NiPd (#164), (10-10) slab, t_film = 4.6 Å
functional: DFT-PBEsol
mean nearest-neighbor separation: 2.445 Å
height difference between the highest and lowest nuclei in the film: 3.151 Å
shortest interatomic distance: 2.373 Å

ZrHfO4 (#88), (110) slab, t_film = 7.1 Å
functional: DFT-PBEsol
mean nearest-neighbor separation: 2.006 Å
height difference between the highest and lowest nuclei in the film: 5.656 Å
shortest interatomic distance: 1.984 Å

InLiTe2 (#156), (11-20) slab, t_film = 9.0 Å
functional: DFT-PBEsol
mean nearest-neighbor separation: 2.700 Å
height difference between the highest and lowest nuclei in the film: 7.822 Å
shortest interatomic distance: 2.617 Å

WVCN (#160), (11-20) slab, t_film = 7.6 Å
functional: DFT-PBE
mean nearest-neighbor separation: 1.951 Å
height difference between the highest and lowest nuclei in the film: 6.337 Å
shortest interatomic distance: 1.851 Å

güggenite (Cu2MgO3), (010) slab, t_film = 14.3 Å
functional: DFT-PBE
mean nearest-neighbor separation: 1.962 Å
height difference between the highest and lowest nuclei in the film: 12.40 Å
shortest interatomic distance: 1.903 Å

AlCu3 (#59), (100) slab, t_film = 6.4 Å
functional: DFT-PBE
mean nearest-neighbor separation: 2.593 Å
height difference between the highest and lowest nuclei in the film: 4.389 Å
shortest interatomic distance: 2.575 Å

Pd2GeSi (#26), (010) slab, t_film = 12.6 Å
functional: DFT-PBE
mean nearest-neighbor separation: 2.466 Å
height difference between the highest and lowest nuclei in the film: 11.39 Å
shortest interatomic distance: 2.379 Å

Au3CuSn4 (C2/m), (100) surface, 16.2 Å film
functional: DFT-PBEsol
mean nearest-neighbor separation: 2.672 Å
height difference between the highest and lowest nuclei in the film: 15.70 Å
shortest interatomic distance: 2.542 Å